DFT results

[harmonic transition-state theory on rev-vdW-DF2] CH3CH2I* → C2H5* + I* reaction on toluene-precovered (1.1 toluene/nm²) Mo(110), 1.75 nm² surface supercell (remark: this method missed its lab check on clean surfaces' barriers; further bonds break past the saddle): log10(kf/s⁻¹) at 200 °C = 12.4, log10(kf/s⁻¹) at 300 °C = 12.5, log10(kf/s⁻¹) at 400 °C = 12.5, log10 kb (s⁻¹ per site, unit coverages) at 300 °C = -5.4